DFT results

LaTiPt₂Cu (I-4m2) by r²SCAN -> V_zz(La) 7.04 ×10²¹ V/m², η_Q(La) 0.00, magnitude of the La quadrupole coupling constant 35.1 MHz, highest NQR transition frequency for La 7.51 MHz, V_zz(Ti) -0.01 ×10²¹ V/m², V_zz(Cu) -2.58 ×10²¹ V/m²
Na3NpV2Se6 (C2/m) by r²SCAN -> V_zz(V) 2.24 ×10²¹ V/m², η_Q(V) 0.45, magnitude of the V quadrupole coupling constant 2.81 MHz, highest NQR transition frequency for V 0.590 MHz
Hf₂VAl₃ (R-3m) by r²SCAN -> V_zz(Hf) 6.74 ×10²¹ V/m², η_Q(Hf) 0.00, magnitude of the Hf quadrupole coupling constant 549 MHz, highest NQR transition frequency for Hf 118 MHz, V_zz(V) 2.67 ×10²¹ V/m², η_Q(V) 0.00
Au₃SnP₇ (P2₁/m) by r²SCAN -> V_zz(Sn) -9.53 ×10²¹ V/m², η_Q(Sn) 0.31
Na₃Ca₂TcO₆ (C2/m) by r²SCAN -> V_zz(Ca) 2.66 ×10²¹ V/m², η_Q(Ca) 0.19, magnitude of the Ca quadrupole coupling constant 2.62 MHz, highest NQR transition frequency for Ca 0.560 MHz, V_zz(Tc) -9.70 ×10²¹ V/m², η_Q(Tc) 0.30
NaSc(SeO₃)₂ (Pnma) by r²SCAN -> V_zz(Na) -0.32 ×10²¹ V/m², η_Q(Na) 0.61, magnitude of the Na quadrupole coupling constant 0.808 MHz, highest NQR transition frequency for Na 0.428 MHz, V_zz(Sc) -1.25 ×10²¹ V/m², η_Q(Sc) 0.01
Ti₂Ta₂Pt (I4/mmm) by r²SCAN -> V_zz(Ti) 0.62 ×10²¹ V/m², η_Q(Ti) 0.00, magnitude of the Ti quadrupole coupling constant 3.73 MHz, highest NQR transition frequency for Ti 0.798 MHz, V_zz(Ta) 14.5 ×10²¹ V/m², η_Q(Ta) 0.00
Fr₅PaSe₅ (C2/m) by r2SCAN+rVV10 -> V_zz(Pa) 34.9 ×10²¹ V/m², η_Q(Pa) 0.43
Mg₂Ni₃In₃ (P6₃/mcm) by r²SCAN -> V_zz(Mg) -0.40 ×10²¹ V/m², η_Q(Mg) 0.00, magnitude of the Mg quadrupole coupling constant 1.93 MHz, highest NQR transition frequency for Mg 0.579 MHz, V_zz(Ni) -2.28 ×10²¹ V/m², η_Q(Ni) 0.52
MgTl₂Po₂ (Ibam) by r2SCAN+rVV10 -> V_zz(Po) -13.8 ×10²¹ V/m², η_Q(Po) 1
La₄SI₅ (C2/m) by r2SCAN+rVV10 -> V_zz(S) 1.50 ×10²¹ V/m², η_Q(S) 0.48, magnitude of the S quadrupole coupling constant 2.52 MHz, highest NQR transition frequency for S 1.31 MHz
RaAl₂(CO₃)₂(OH)₄·3H₂O (P-1) by r2SCAN+rVV10 -> V_zz(Ra) 9.70 ×10²¹ V/m², η_Q(Ra) 0.97
C₁₆H₁₂Cl₂O₂S (P-1) by r2SCAN+rVV10 -> V_zz(S) -19.4 ×10²¹ V/m², η_Q(S) 0.18, magnitude of the S quadrupole coupling constant 32.6 MHz, highest NQR transition frequency for S 16.4 MHz
KTl2MnCl6 (P-1) by r2SCAN+U+rVV10 -> V_zz(K) -1.67 ×10²¹ V/m², η_Q(K) 0.65, magnitude of the K quadrupole coupling constant 2.43 MHz, highest NQR transition frequency for K 1.30 MHz, V_zz(Tl) -5.35 ×10²¹ V/m², η_Q(Tl) 0.41
Y₆AsP₃Se₂ (C2/m) by r²SCAN -> V_zz(As) 0.98 ×10²¹ V/m², η_Q(As) 0.37, magnitude of the As quadrupole coupling constant 7.37 MHz, highest NQR transition frequency for As 3.77 MHz, V_zz(Se) -0.75 ×10²¹ V/m², η_Q(Se) 0.09
Cs₂NpO₂S₂ (C2/m) by r2SCAN+rVV10 -> V_zz(Cs) 4.63 ×10²¹ V/m², η_Q(Cs) 0.49, magnitude of the Cs quadrupole coupling constant 0.384 MHz, highest NQR transition frequency for Cs 0.080 MHz, V_zz(O) 2.13 ×10²¹ V/m², η_Q(O) 0.35
vanadium sesquioxide (C2/c) by r2SCAN+U -> V_zz(V) -6.27 ×10²¹ V/m², η_Q(V) 0.55, magnitude of the V quadrupole coupling constant 7.89 MHz, highest NQR transition frequency for V 1.64 MHz
Mg2Ir5GaSi2 (P4/mbm) by r²SCAN -> V_zz(Mg) 0.99 ×10²¹ V/m², η_Q(Mg) 0.70, magnitude of the Mg quadrupole coupling constant 4.77 MHz, highest NQR transition frequency for Mg 1.33 MHz, V_zz(Ga) 1.99 ×10²¹ V/m², η_Q(Ga) 0.00
Cs₄PdAs₂S₈ (P-1) by r2SCAN+rVV10 -> V_zz(As) 6.15 ×10²¹ V/m², η_Q(As) 0.87, magnitude of the As quadrupole coupling constant 46.2 MHz, highest NQR transition frequency for As 25.9 MHz
Ba₂MnO₄ (Pnma) by r2SCAN+U -> V_zz(Mn) -9.82 ×10²¹ V/m², η_Q(Mn) 0.57, magnitude of the Mn quadrupole coupling constant 78.3 MHz, highest NQR transition frequency for Mn 22.2 MHz
Zr₂O(AsO₄)₂ (Cmce) by r²SCAN -> V_zz(Zr) -11.0 ×10²¹ V/m², η_Q(Zr) 0.09, magnitude of the Zr quadrupole coupling constant 46.8 MHz, highest NQR transition frequency for Zr 14.0 MHz, V_zz(As) 6.98 ×10²¹ V/m², η_Q(As) 0.47
Ti₄W₂C₃As₃ (C2/c) by r²SCAN -> V_zz(W) 5.90 ×10²¹ V/m², η_Q(W) 0.43
C₆H₅NO₅S (P-1) by r2SCAN+rVV10 -> V_zz(N) 2.19 ×10²¹ V/m², η_Q(N) 0.04, magnitude of the N quadrupole coupling constant 1.08 MHz, highest NQR transition frequency for N 0.822 MHz, V_zz(S) 3.04 ×10²¹ V/m², η_Q(S) 0.34
CaNi₄O₈ (R-3m) by r2SCAN+U -> V_zz(Ca) -6.59 ×10²¹ V/m², η_Q(Ca) 0.00, magnitude of the Ca quadrupole coupling constant 6.50 MHz, highest NQR transition frequency for Ca 1.39 MHz